## Pb2HfTiO6 (space group I4mm), at 5 GPa
DFT-PBEsol results
hole effective mass mh* harmonically averaged over directions: 0.468 m_e

## wurtzite H4NF, under biaxial strain of -0.5% in the (0001) plane
DFT (LDA) results
wavenumber of the lowest-lying optical phonon at the Brillouin zone centre (negative if imaginary): 56.97 1/cm
⟨ε∞⟩: 1.845
orientationally averaged refractive index in the long-wavelength limit: 1.358
Δn (ne − no): 0.002
experimental value: unstrained H4NF (solid, P63mc): refractive index = 1.315 (at 589 nm)

## ordered WGe0.5Si1.5 (space group Cm, monoclinic), under uniaxial strain of +2% in the [001] direction
DFT-r2SCAN results
first-shell Si bond distance (max.): 2.697 Å
avg. transverse strain εT: -0.366 %

## In4SbBi3 (space group Pmma, orthorhombic), Pmma ordering, 50% unlike pairs
DFT-PBE results
volume: 30.7 Å^3/atom

## HfVAlC (space group P-6m2, hexagonal), P3m1 ordering, 0% unlike pairs
MACE-MPA-0 (machine-learned potential) results
B0: 159 GPa

## ordered Sn0.5Si0.5O2 (space group R-3m, rhombohedral), external pressure of 8 GPa
DFT-PBE results
volume: 20.8 Å^3/atom

## ordered Ta0.5Nb0.5Ir (space group P4/mmm, tetragonal)
DFT-PBEsol results
formation energy: -0.57 eV/atom

## ordered Ta0.5Nb0.5C (space group P3m1, trigonal)
SCAN results
remark: doubtful: it includes the strain energy of another functional's geometry
formation energy: -0.65 eV/atom